Y2TaNbO8 in P2, no. 3 | r²SCAN (remark: doubtful: two programs disagree under PBEsol) | extinction coefficient κ (λ = 193 nm) 0.952
LuAlTa2O8 in P2, no. 3 | GGA-PBEsol (remark: doubtful) | extinction coefficient κ (λ = 193 nm) 1.016
perovskite CdTiO3 in Pnma, no. 62 | r²SCAN (remark: doubtful: two programs disagree under PBEsol) | extinction coefficient κ (λ = 193 nm) 1.161
YScCO in P6_3mc, no. 186 | GGA-PBEsol | extinction coefficient κ (λ = 193 nm) 1.478
PbZrF6 in Cmme, no. 67 | GGA-PBEsol (remark: doubtful: two programs disagree under PBEsol) | extinction coefficient κ (λ = 193 nm) 0.441
RuPtAl2 in P4/mmm, no. 123 | GGA-PBEsol (remark: doubtful: two programs disagree under PBEsol) | extinction coefficient κ (λ = 193 nm) 1.673
SrPb2Te3 in P-3m1 | GGA-PBEsol | extinction coefficient κ (λ = 193 nm) 1.436
Li2AlGaSe4 in I-4 | GGA-PBEsol | extinction coefficient κ (λ = 193 nm) 1.979
Kr in Fm-3m, no. 225 | G0W0+BSE | extinction coefficient κ (λ = 193 nm) 0.000
LiYO2 in P4/nmm, no. 129 | rev-vdW-DF2 | extinction coefficient κ (λ = 193 nm) 0.758
CsMg3ZnPAs2 in Pmm2, no. 25 | GGA-PBEsol | extinction coefficient κ (λ = 193 nm) 1.939
ordered Hg0.5Mg0.5Te in P3m1, no. 156 | GGA-PBEsol | extinction coefficient κ (λ = 193 nm) 2.151
Mg2Al2O5 in P6_3/mmc, no. 194 | GGA-PBEsol | extinction coefficient κ (λ = 193 nm) 0.359 | long-wavelength refractive index n_∞ averaged over polarisation directions 1.789 | refractive index difference n_e − n_o -0.036
PbCdSe2 in Pmc21 | GGA-PBEsol | extinction coefficient κ (λ = 193 nm) 1.782
ScB3N4 in Amm2, no. 38, Ima2 ordered phase | r²SCAN (remark: doubtful: a label or description may not fit the structure that was computed) | extinction coefficient κ (λ = 193 nm) 0.985
Ga4Al4P5As3 in Pmm2, at 8 GPa | GGA-PBEsol (remark: doubtful) | extinction coefficient κ (λ = 193 nm) 2.916
CuAlS2 in Pmn2_1, no. 31 | HSEsol (remark: doubtful) | extinction coefficient κ (λ = 193 nm) 0.855
IrAsTe in Pca2_1, no. 29 | GGA-PBEsol | extinction coefficient κ (λ = 193 nm) 2.484
Ag3NbSe3Te in R3m, no. 160 | GGA-PBEsol | extinction coefficient κ (λ = 193 nm) 1.144
MgCd2HgS4 in I-42m | GGA-PBEsol | extinction coefficient κ (λ = 193 nm) 1.517
SrCaMo2O8 in I-4, no. 82 | GGA-PBEsol (remark: doubtful: two programs disagree under PBEsol) | extinction coefficient κ (λ = 193 nm) 0.783
BaSb3 in P2_1/c, no. 14 | GGA-PBEsol | extinction coefficient κ (λ = 193 nm) 1.957
Be4HgTe5 in I-4m2 | GGA-PBEsol | extinction coefficient κ (λ = 193 nm) 2.617
2H-YCuO2 | r²SCAN (remark: doubtful: two programs disagree under PBEsol) | extinction coefficient κ (λ = 193 nm) 0.955